Computed values

BLYP predicts that WNb [I41/amd] has a calculated band gap of 0.00 eV.
LDA predicts that VCrPt6 [P4/mmm] (+0.75% biaxial strain in the (001) plane) has a density of states within about 0.2 eV of the Fermi level of 1.009 states/eV per atom, a spin polarisation near the Fermi level of 56.65 % and a largest spin moment on one atom of 2.918 μB.
r2SCAN predicts that Nb3SeS [Cmcm] (remark: doubtful: it includes the strain energy of another functional's geometry) has a formation energy of -0.76 eV per atom.
HISS gives lutetium monogermanide (LuGe) [Cmcm] (lattice fixed to that of YGe) a transverse speed of sound in a polycrystal of 2.322 km/s and an elastic Debye temperature of 270.5 K.
PET-OMAD-S (machine-learned potential) gives Hg2Cd6Se5Te3 [P3m1] a lowest optical phonon at the zone centre (negative if imaginary) of 13.38 cm⁻¹.
vdW-DF-cx gives Al4CuIr3 [Pmmm] (remark: doubtful: it includes the strain energy of another functional's geometry) a formation energy of -0.75 eV per atom.
PBEsol gives Al4Ca4P4CN3 [I4mm] (lattice fixed to that of Ca4Fe4P4CN3) a calculated band gap of 0.00 eV.
mBEEF predicts that CS14 [R-3m] (at a pressure of 1.5 GPa) (remark: doubtful) has a mean electron effective mass of 1.54 electron masses.
r2SCAN gives AlMg2NaSe4 [I-42m] a lowest optical phonon at the zone centre (negative if imaginary) of 71.31 cm⁻¹.
MS-PBEl predicts that Co4Fe3Si [I4/mmm] has a calculated band gap of 0.00 eV.
r2SCAN gives ditungsten carbide (W2C) [P-31m] (+2% biaxial strain in (11-20), no Poisson relaxation) a density of states within about 0.2 eV of the Fermi level of 0.582 states/eV per atom, an energy relative to the unstrained cell of 24.23 meV/atom and a mean in-plane stress, positive in tension of 14.90 GPa.
r2SCAN gives Mo3W2Ta3 [Pmmm] (biaxially strained by +1% in the (001) plane) a lattice constant a of 4.571 Å, a lattice constant b of 4.591 Å, a lattice constant c of 6.374 Å, a density of 14.88 g/cm³, a mean distance to the nearest neighbour of 2.781 Å and a shortest distance from Mo to its first shell of neighbours of 2.774 Å.